Calculated properties

Formula, Space group, Theory, Log moment slope with log volume, Hydrostatic bulk modulus [GPa]
Mn₁₂Th, "I-4m2, no. 119", DFT (r2SCAN), 0.73, 67.3
TiMnAgS₄, "Imma, no. 74", DFT (r2SCAN), 0.49, 79.1
AlBa₃O₄, "Pnma, no. 62", DFT (r2SCAN), 0.34, 62.0
IrPdTeO₆, "P-31c, no. 163", DFT (r2SCAN), 1.92, 122